Calculated properties

With B3LYP-D4/C-PCM, we obtain for the TS of Si-Ge bond scission in SiH(GeH$_{3}$)$_{2}$-GeH$_{3}$ (SiGe cluster model) via acid hydrolysis by H$_{3}$O⁺ in aqueous solution (3 further explicit waters, etchant at 1 mol/L, direct path with no adduct; at this point: Si-O forms, Si-Ge breaks and 2 H transfers) a Si-Ge distance (bond to the leaving group) of 3.253 Å, a magnitude of the imaginary frequency of 516 cm-1, a Si-O distance (forming bond) of 1.784 Å and an angle between the forming bond and the bond to the leaving group of 172 degrees. Calculations on the third transition state (TS3) in the aqueous cleavage of the Si-Ge bond of Si(GeH$_{3}$)(OH)$_{2}$-GeH$_{3}$, a cluster model of SiGe, by F⁻ (no further explicit waters, etchant at 1 mol/L, associative path; at this point: H transfer) with B3LYP-D4/C-PCM yield a Si-Ge distance (bond to the leaving group) of 4.138 Å and a magnitude of the imaginary frequency of 1354 cm-1.